amorphous Al2O3 with 7.2 OH per nm², RuO4 adsorbed, 1.11 nm² cell by ωB97M-V//r2SCAN+rVV10 (remark: not checked against measurements; includes a surface proton's move; one patch of a glass that a learned potential made; the slab has a lower form) → molecular E_ads, negative for exothermic adsorption -0.84 eV
amorphous SiO2 with 4.1 OH/nm², hexamethyldisilazane adsorbed, surface cell area 1.45 nm² by rev-vdW-DF2//r2SCAN+rVV10 (remark: not checked against measurements; one patch of a glass that a learned potential made; the reference surface relaxed to a lower form; the slab has a lower form) → molecular E_ads, negative for exothermic adsorption -1.08 eV
pristine Mo(110), Mo(CO)6 adsorbed on a full inhibitor layer of 2,2,6,6-tetramethyl-3,5-heptanedione (enol) (bound by Hthd → C11H19O2* + ½ H2; 1.3 per nm²), surface cell area 1.54 nm² by rev-vdW-DF2//r2SCAN+rVV10 (remark: not checked against measurements; it binds more strongly between the inhibitors) → molecular E_ads, negative for exothermic adsorption -0.34 eV
amorphous Si3N4 with 4.3 NH2 and 4.3 NH per nm², MoCl5 adsorbed on a full inhibitor layer of dichlorodimethylsilane (bound by SiMe2Cl2 + H* → SiC2H6Cl* + HCl; 2.6 per nm²), less one molecule per cell,, 1.16 nm² cell by optB88-vdW//r2SCAN+rVV10 (remark: not checked against measurements; one patch of a glass that a learned potential made; the slab has a lower form) → molecular E_ads, negative for exothermic adsorption -1.30 eV